Simulation summary

Within GGA-PBEsol, Tl$_2$MnGeCl$_6$ (R$\bar{3}$) (remark: not the ground state) is found to have a largest on-site spin moment of 4.346 Bohr magnetons.
Within BEEF-vdW, potassium manganese chloride (P4/mbm) (remark: not the ground state) is found to have a largest on-site spin moment of 4.514 Bohr magnetons. In experiments on KMnCl3 (orthorhombic, Pnma), the ordered moment is 3.78 μB (for Mn, 1.4 K).
The (010) surface of Na2UO3 (C2/m) (5.1 Å film) was studied in GGA-PBEsol, where its largest on-site spin moment equals 0.991 Bohr magnetons.
Within HSE, Ba$_3$CaRu$_4$O$_{12}$ (Amm2) is found to have a largest on-site spin moment of 1.408 Bohr magnetons.
Hf$_2$CrN$_3$ (P$\bar{3}$m1) was studied in HISS, where its largest on-site spin moment equals 2.427 Bohr magnetons.
Within rMS-RPBEl, the (010) surface of Ca2CoTeO6 (P21/c) (11.2 Å film) is found to have a largest on-site spin moment of 2.932 Bohr magnetons.
Within BLYP, substitutional hafnium on the barium site in K2NiF4-type Ba$_2$ZrO$_4$ (1 out of 10) is found to have a largest on-site spin moment of 0.005 Bohr magnetons.
NdOI (P4/nmm) was studied in HSE06+D3(BJ), where its largest on-site spin moment equals 2.838 Bohr magnetons.